Relaxed structures from a DFT study of Zn on Ga's site at the Ga core of the Lomer edge dislocation in GaAs (F-43m)

They can include metastable forms and reference structures, such as a clean host or a free molecule. Learned potentials proposed many of the starting structures, and made any amorphous part.

The defect in the dipole's cell (As280Ga279Zn, net moment 1 μB), relaxed in r2SCAN:
560
Lattice="19.9079 -20.1493 -2.0116 19.9108 20.1493 1.9971 0 0 16.0337" pbc="T T T"
Ga 19.951 -18 -0.006
As 22.046 -16.562 -0.008
As 18.082 -16.501 -0.005
Ga 24.436 -12.281 -0.008
Ga 20.448 -12.244 -0.007
Ga 16.55 -12.145 -0.005
Ga 12.634 -11.985 -0.003
As 26.511 -10.883 -0.008
As 18.535 -10.754 -0.007
As 22.459 -10.808 -0.007
As 10.616 -10.679 -0.002
As 14.641 -10.683 -0.003
Ga 8.627 -6.699 0.006
Ga 12.605 -6.686 0.002
Ga 16.512 -6.574 -0.001
Ga 20.376 -6.475 -0.007
Ga 24.387 -6.464 -0.008
Ga 28.477 -6.381 -0.009
Ga 32.571 -6.382 -0.01
As 10.608 -5.387 0.014
As 6.722 -5.243 0.015
As 14.514 -5.24 0.009
As 18.359 -5.037 -0.006
As 22.323 -5.025 -0.007
As 26.363 -4.974 -0.007
As 34.686 -4.975 -0.012
As 30.524 -4.863 -0.009
Ga 11.853 -1.226 0.039
Ga 5.542 -0.819 0.01
Ga 15.692 -0.823 -0.003
Ga 1.534 -0.74 0.003
Ga 19.696 -0.74 -0.005
Ga 23.733 -0.697 -0.006
Ga 37.318 -0.697 -0.013
Ga 27.807 -0.624 -0.009
Ga 33.244 -0.624 -0.01
Ga 9.424 -1.179 0.056
As 19.554 -19.401 1.998
Ga 18.302 -15.09 1.999
Ga 22.261 -15.138 1.996
As 20.336 -13.666 1.998
As 24.348 -13.734 1.996
As 16.479 -13.521 1.999
Ga 18.539 -9.364 2
Ga 22.464 -9.362 1.997
Ga 26.503 -9.392 1.995
Ga 30.524 -9.395 1.995
Ga 10.617 -9.341 2.004
Ga 14.633 -9.34 2.002
As 8.602 -8.033 2.01
As 12.626 -8.026 2.005
As 16.584 -7.94 2.003
As 20.475 -7.899 1.998
As 24.469 -7.925 1.997
As 28.509 -7.878 1.995
Ga 10.617 -4.034 2.007
Ga 6.839 -3.861 2.008
Ga 14.399 -3.866 2.004
Ga 18.169 -3.627 1.999
Ga 22.136 -3.594 1.997
Ga 26.228 -3.517 1.997
Ga 34.82 -3.517 1.993
Ga 30.525 -3.365 1.995
As 8.792 -2.517 2.007
As 12.443 -2.523 2.019
As 5.116 -2.214 2.008
As 16.117 -2.214 2.001
As 20.052 -2.146 1.999
As 24.062 -2.117 1.999
As 36.988 -2.116 1.991
As 28.222 -2.017 1.996
As 32.828 -2.016 1.994
Ga 8.192 1.93 2.015
Ga 13.055 1.918 2.005
Ga 4.058 2.106 2.008
Ga 17.18 2.103 2
Ga 21.192 2.146 1.999
Ga 25.118 2.209 1.997
Ga 35.936 2.21 1.993
Ga 28.792 2.674 1.997
Ga 32.261 2.674 1.993
As 10.619 3.115 2.004
As 6.245 3.475 2.005
As 14.993 3.474 2.002
As 19.098 3.586 2.001
As 23.061 3.645 1.998
As 26.769 3.929 1.997
As 34.284 3.929 1.993
As 30.526 4.272 1.995
Ga 8.602 7.729 2.005
Ga 12.632 7.727 2.004
Ga 16.709 7.869 2.003
Ga 20.694 7.904 1.999
Ga 24.591 8.001 1.998
Ga 28.511 8.164 1.996
As 10.617 9.248 2.003
As 14.631 9.265 2.003
As 18.684 9.343 2.001
As 22.608 9.395 1.999
As 26.5 9.462 1.999
Ga 24.629 13.574 2
Ga 16.753 13.683 2.001
Ga 20.762 13.671 2
As 18.817 15.123 2
As 22.78 15.108 2.002
Ga 19.951 -18 4.001
As 22.046 -16.562 4.001
As 18.082 -16.501 4.003
Ga 24.436 -12.281 4
Ga 20.45 -12.246 4.003
Ga 16.55 -12.146 4.004
Ga 12.634 -11.986 4.005
As 26.511 -10.883 3.999
As 18.537 -10.758 4.003
As 22.46 -10.808 4.002
As 10.616 -10.683 4.006
As 14.641 -10.684 4.005
Ga 8.631 -6.683 4.007
Ga 12.603 -6.679 4.005
Ga 16.506 -6.567 4.004
Ga 20.377 -6.476 4.002
Ga 24.387 -6.464 4.001
Ga 28.478 -6.381 4
Ga 32.572 -6.382 3.999
As 10.614 -5.372 4.006
As 6.728 -5.227 4.008
As 14.508 -5.23 4.005
As 18.361 -5.039 4.003
As 22.323 -5.026 4.002
As 26.363 -4.974 4.002
As 34.686 -4.974 3.997
As 30.525 -4.863 3.999
Ga 9.404 -1.231 4.006
Ga 11.838 -1.235 4.006
Ga 5.552 -0.814 4.008
Ga 15.685 -0.82 4.004
Ga 1.537 -0.738 4.01
Ga 19.696 -0.741 4.003
Ga 23.733 -0.697 4.003
Ga 37.318 -0.696 3.995
Ga 27.807 -0.624 4
Ga 33.244 -0.623 3.998
As 7.753 0.533 4.008
As 13.485 0.531 4.005
As 3.677 0.7 4.01
As 17.556 0.699 4.003
As 21.587 0.747 4.003
As 25.617 0.828 4.001
As 35.437 0.83 3.997
As 29.282 1.338 4.001
As 31.77 1.338 3.997
Ga 10.617 4.645 4.006
Ga 6.407 4.922 4.008
Ga 14.829 4.917 4.005
Ga 18.882 5.01 4.004
Ga 22.841 5.056 4.002
Ga 26.678 5.3 4.001
Ga 34.375 5.3 3.997
Ga 30.527 5.57 3.999
As 8.584 6.221 4.007
As 12.651 6.219 4.006
As 16.795 6.414 4.005
As 20.807 6.483 4.003
As 24.662 6.626 4.001
As 28.516 6.831 4
As 32.537 6.832 3.998
Ga 14.637 10.756 4.006
Ga 18.679 10.788 4.004
Ga 22.604 10.786 4.003
Ga 26.508 10.804 4.003
As 16.672 12.224 4.005
As 24.561 12.211 4.005
As 12.632 12.271 4.006
As 20.667 12.25 4.004
Ga 22.972 16.524 4.004
Ga 19.004 16.555 4.004
As 21.09 18.004 4.004
As 19.553 -19.4 6.006
Ga 18.302 -15.09 6.008
Ga 22.262 -15.138 6.005
As 20.337 -13.666 6.008
As 24.349 -13.736 6.005
As 16.479 -13.521 6.008
Ga 18.539 -9.364 6.007
Ga 22.464 -9.362 6.007
Ga 26.504 -9.393 6.003
Ga 30.525 -9.396 6.002
Ga 10.617 -9.341 6.009
Ga 14.633 -9.339 6.008
As 8.602 -8.033 6.005
As 12.626 -8.026 6.006
As 16.584 -7.94 6.005
As 20.475 -7.899 6.007
As 24.47 -7.925 6.005
As 28.509 -7.879 6.003
Ga 10.617 -4.034 6.006
Ga 6.839 -3.86 6.007
Ga 14.399 -3.866 6.006
Ga 18.169 -3.627 6.007
Ga 22.136 -3.594 6.006
Ga 26.229 -3.517 6.006
Ga 34.82 -3.517 6.001
Ga 30.525 -3.365 6.003
As 8.793 -2.517 6.005
As 12.443 -2.523 5.994
As 5.116 -2.214 6.008
As 16.117 -2.214 6.008
As 20.052 -2.146 6.007
As 24.062 -2.117 6.007
As 36.988 -2.116 5.999
As 28.222 -2.017 6.004
As 32.827 -2.016 6.003
Ga 8.192 1.93 6
Ga 13.055 1.918 6.005
Ga 4.057 2.107 6.011
Ga 17.18 2.103 6.006
Ga 21.192 2.147 6.007
Ga 25.118 2.209 6.006
Ga 35.936 2.21 6.001
Ga 28.792 2.675 6.005
Ga 32.261 2.674 6.001
As 10.619 3.115 6.009
As 6.244 3.475 6.011
As 14.993 3.474 6.008
As 19.097 3.586 6.008
As 23.061 3.646 6.006
As 26.769 3.929 6.005
As 34.284 3.929 6.002
As 30.526 4.272 6.003
Ga 8.602 7.729 6.008
Ga 12.632 7.727 6.008
Ga 16.708 7.869 6.007
Ga 20.694 7.903 6.007
Ga 24.59 7.999 6.006
Ga 28.51 8.162 6.004
As 10.617 9.248 6.01
As 14.631 9.265 6.009
As 18.684 9.342 6.007
As 22.607 9.393 6.006
As 26.499 9.459 6.005
Ga 24.64 13.585 6.006
Ga 16.754 13.684 6.009
Ga 20.765 13.674 6.008
As 18.818 15.124 6.008
As 22.783 15.111 6.006
Ga 19.952 -18.001 8.009
As 22.05 -16.563 8.009
As 18.083 -16.501 8.012
Ga 24.437 -12.282 8.009
Ga 20.449 -12.244 8.012
Ga 16.55 -12.145 8.012
Ga 12.634 -11.985 8.014
As 26.511 -10.883 8.008
As 18.535 -10.754 8.013
As 22.46 -10.808 8.011
As 10.616 -10.679 8.014
As 14.641 -10.683 8.012
Ga 8.627 -6.699 8.008
Ga 12.605 -6.686 8.009
Ga 16.512 -6.574 8.009
Ga 20.376 -6.474 8.011
Ga 24.387 -6.464 8.009
Ga 28.478 -6.382 8.008
Ga 32.571 -6.383 8.007
As 10.608 -5.387 7.999
As 6.722 -5.242 8
As 14.514 -5.24 8.001
As 18.359 -5.037 8.013
As 22.323 -5.025 8.01
As 26.363 -4.974 8.01
As 34.686 -4.975 8.005
As 30.524 -4.864 8.007
Ga 9.424 -1.178 7.957
Ga 11.853 -1.226 7.974
Ga 5.543 -0.818 8.006
Ga 15.692 -0.823 8.012
Ga 1.534 -0.74 8.017
Ga 19.696 -0.74 8.011
Ga 23.733 -0.697 8.011
Ga 37.318 -0.696 8.004
Ga 27.807 -0.624 8.008
Ga 33.244 -0.623 8.007
As 7.741 0.541 8.004
As 13.495 0.535 8.009
As 3.676 0.701 8.016
As 17.558 0.701 8.011
As 21.588 0.747 8.012
As 25.617 0.828 8.01
As 35.437 0.83 8.005
As 29.282 1.338 8.009
As 31.77 1.338 8.006
Ga 10.617 4.655 8.004
Ga 6.41 4.921 8.013
Ga 14.834 4.925 8.008
Ga 18.883 5.01 8.011
Ga 22.841 5.056 8.011
Ga 26.679 5.3 8.01
Ga 34.375 5.3 8.006
Ga 30.527 5.57 8.008
As 8.584 6.224 8.012
As 12.653 6.222 8.011
As 16.798 6.418 8.01
As 20.808 6.483 8.011
As 24.663 6.626 8.01
As 28.517 6.831 8.009
As 32.537 6.832 8.007
Ga 14.637 10.754 8.014
Ga 18.678 10.785 8.012
Ga 22.604 10.786 8.01
Ga 26.508 10.804 8.007
As 16.672 12.223 8.013
As 20.666 12.249 8.01
As 24.561 12.211 8.006
As 12.633 12.27 8.014
Ga 22.972 16.524 8.009
Ga 19.004 16.555 8.012
As 21.09 18.004 8.011
As 8.808 -2.575 9.918
As 12.412 -2.556 9.94
As 19.552 -19.399 10.015
Ga 18.302 -15.089 10.016
Ga 22.263 -15.139 10.014
As 20.338 -13.666 10.016
As 24.351 -13.738 10.013
As 16.479 -13.52 10.016
Ga 18.535 -9.36 10.018
Ga 22.463 -9.362 10.015
Ga 26.504 -9.393 10.012
Ga 30.524 -9.397 10.012
Ga 10.619 -9.341 10.019
Ga 14.634 -9.34 10.016
As 8.601 -8.033 10.015
As 12.628 -8.025 10.015
As 16.58 -7.932 10.02
As 20.474 -7.899 10.016
As 24.469 -7.925 10.014
As 28.509 -7.879 10.012
Ga 10.637 -4.1 10.026
Ga 6.804 -3.898 10.007
Ga 14.394 -3.872 9.991
Ga 18.16 -3.623 10.017
Ga 22.134 -3.594 10.014
Ga 26.227 -3.517 10.014
Ga 34.82 -3.518 10.009
Ga 30.524 -3.365 10.012
As 5.112 -2.219 10.01
As 16.106 -2.208 10.022
As 20.047 -2.146 10.015
As 24.06 -2.117 10.015
As 36.988 -2.116 10.008
As 28.221 -2.017 10.013
As 32.827 -2.017 10.011
Ga 8.222 1.946 9.973
Ga 13.06 1.926 10.001
Ga 4.065 2.107 10.014
Ga 17.177 2.106 10.012
Ga 21.192 2.147 10.016
Ga 25.118 2.209 10.014
Ga 35.937 2.21 10.01
Ga 28.792 2.675 10.014
Ga 32.261 2.674 10.01
As 10.625 3.131 10.01
As 6.256 3.474 10.02
As 14.993 3.485 10.008
As 19.097 3.588 10.016
As 23.061 3.646 10.015
As 26.769 3.929 10.014
As 34.285 3.929 10.01
As 30.527 4.272 10.012
Ga 8.603 7.73 10.017
Ga 12.631 7.725 10.017
Ga 16.707 7.866 10.018
Ga 20.694 7.903 10.015
Ga 24.591 8.001 10.014
Ga 28.511 8.164 10.013
As 10.618 9.247 10.018
As 14.63 9.264 10.018
As 18.683 9.341 10.016
As 22.607 9.394 10.014
As 26.5 9.462 10.012
Ga 24.63 13.574 10.011
Ga 16.752 13.683 10.017
Ga 20.762 13.671 10.015
As 18.817 15.123 10.016
As 22.779 15.107 10.011
Ga 19.952 -18.001 12.02
As 22.05 -16.563 12.018
As 18.083 -16.501 12.02
Ga 24.437 -12.282 12.017
Ga 20.449 -12.244 12.019
Ga 16.549 -12.145 12.02
Ga 12.634 -11.985 12.022
As 26.511 -10.883 12.016
As 18.535 -10.755 12.02
As 22.46 -10.808 12.018
As 10.616 -10.68 12.023
As 14.64 -10.682 12.021
Ga 8.617 -6.707 12.024
Ga 12.623 -6.693 12.022
Ga 16.497 -6.557 12.021
Ga 20.373 -6.474 12.019
Ga 24.386 -6.464 12.017
Ga 28.477 -6.382 12.017
Ga 32.571 -6.383 12.015
As 10.612 -5.411 12.023
As 6.724 -5.236 12.024
As 14.5 -5.208 12.022
As 18.356 -5.036 12.02
As 22.321 -5.025 12.018
As 26.362 -4.974 12.018
As 34.685 -4.975 12.014
As 30.524 -4.864 12.016
Ga 8.796 -1.497 12.024
Zn 12.402 -1.477 12.023
Ga 5.489 -0.838 12.025
Ga 15.691 -0.792 12.021
Ga 1.526 -0.745 12.027
Ga 19.7 -0.74 12.02
Ga 23.734 -0.697 12.02
Ga 37.317 -0.697 12.012
Ga 27.807 -0.624 12.017
Ga 33.244 -0.624 12.015
As 7.732 0.607 12.024
As 13.485 0.598 12.022
As 3.663 0.714 12.026
As 17.569 0.708 12.02
As 21.59 0.748 12.02
As 25.618 0.828 12.018
As 35.437 0.83 12.014
As 29.282 1.338 12.018
As 31.77 1.338 12.014
Ga 10.614 4.654 12.023
Ga 6.414 4.922 12.025
Ga 14.828 4.916 12.022
Ga 18.882 5.009 12.021
Ga 22.841 5.057 12.019
Ga 26.678 5.3 12.018
Ga 34.376 5.301 12.014
Ga 30.527 5.571 12.016
As 8.584 6.226 12.024
As 12.651 6.22 12.023
As 16.794 6.413 12.022
As 20.807 6.483 12.019
As 24.663 6.627 12.018
As 28.517 6.832 12.017
As 32.537 6.832 12.015
Ga 14.637 10.753 12.023
Ga 18.677 10.785 12.02
Ga 22.603 10.785 12.019
Ga 26.507 10.802 12.016
As 16.671 12.222 12.021
As 20.665 12.248 12.019
As 24.56 12.211 12.017
As 12.632 12.27 12.023
Ga 22.964 16.514 12.016
Ga 19.002 16.552 12.02
As 21.089 18.003 12.018
As 19.553 -19.4 14.023
Ga 18.302 -15.089 14.024
Ga 22.262 -15.138 14.023
As 20.336 -13.666 14.023
As 24.349 -13.736 14.021
As 16.479 -13.52 14.025
Ga 18.535 -9.36 14.022
Ga 22.463 -9.362 14.022
Ga 26.503 -9.393 14.021
Ga 30.524 -9.396 14.021
Ga 10.619 -9.341 14.027
Ga 14.634 -9.34 14.027
As 8.601 -8.033 14.033
As 12.628 -8.025 14.03
As 16.58 -7.932 14.023
As 20.474 -7.899 14.023
As 24.469 -7.925 14.022
As 28.509 -7.879 14.021
Ga 10.636 -4.1 14.02
Ga 6.803 -3.898 14.042
Ga 18.16 -3.623 14.023
Ga 22.133 -3.594 14.023
Ga 26.227 -3.517 14.022
Ga 34.82 -3.518 14.018
Ga 30.524 -3.365 14.02
As 5.112 -2.219 14.04
As 16.105 -2.208 14.021
As 20.047 -2.146 14.024
As 24.06 -2.117 14.024
As 36.988 -2.116 14.017
As 28.221 -2.017 14.021
As 32.827 -2.017 14.019
Ga 13.061 1.926 14.042
Ga 4.065 2.107 14.039
Ga 17.177 2.106 14.028
Ga 21.192 2.147 14.025
Ga 25.118 2.209 14.022
Ga 35.937 2.21 14.018
Ga 28.792 2.675 14.022
Ga 32.261 2.674 14.018
As 10.625 3.131 14.036
As 6.256 3.474 14.029
As 14.993 3.485 14.035
As 19.097 3.587 14.026
As 23.061 3.646 14.023
As 26.769 3.929 14.022
As 34.285 3.929 14.018
As 30.527 4.272 14.02
Ga 8.603 7.729 14.03
Ga 12.631 7.725 14.028
Ga 16.707 7.866 14.026
Ga 20.693 7.903 14.024
Ga 24.591 8.001 14.023
Ga 28.51 8.163 14.021
As 10.617 9.247 14.028
As 14.63 9.264 14.027
As 18.683 9.34 14.024
As 22.607 9.393 14.023
As 26.5 9.462 14.022
Ga 24.629 13.576 14.022
Ga 16.752 13.682 14.026
Ga 20.761 13.669 14.024
As 18.817 15.122 14.025
As 22.779 15.107 14.023
Ga 14.393 -3.871 14.051
As 8.807 -2.576 14.129
As 12.41 -2.555 14.106
Ga 8.222 1.946 14.075
As 7.741 0.541 16.045
As 13.495 0.535 16.035
As 3.676 0.701 16.037
As 17.558 0.701 16.029
As 21.588 0.747 16.029
As 25.617 0.828 16.026
As 35.437 0.83 16.022
As 29.282 1.337 16.026
As 31.77 1.338 16.023
Ga 10.617 4.655 16.043
Ga 6.41 4.921 16.036
Ga 14.834 4.925 16.036
Ga 18.883 5.01 16.031
Ga 22.842 5.057 16.027
Ga 26.679 5.3 16.026
Ga 34.375 5.301 16.023
Ga 30.527 5.571 16.024
As 8.583 6.224 16.035
As 12.653 6.222 16.034
As 16.798 6.418 16.034
As 20.808 6.483 16.028
As 24.663 6.627 16.027
As 28.517 6.832 16.025
As 32.537 6.833 16.024
Ga 14.637 10.754 16.032
Ga 18.677 10.785 16.029
Ga 22.603 10.785 16.027
Ga 26.507 10.802 16.028
As 16.671 12.222 16.03
As 20.665 12.248 16.029
As 24.56 12.211 16.027
As 12.632 12.27 16.031
Ga 22.964 16.514 16.03
Ga 19.002 16.552 16.03
As 21.089 18.003 16.03
